Computed values

r2SCAN+rVV10 on r2SCAN geometries gives an extra Ti atom in amorphous SiOₓ with x = 1.5 (Fermi level at mid-gap) (remark: not checked against measurements; the glass is a bond-switching model; charge or spin leaves the guest in some cells) a most stable charge state of 1 e.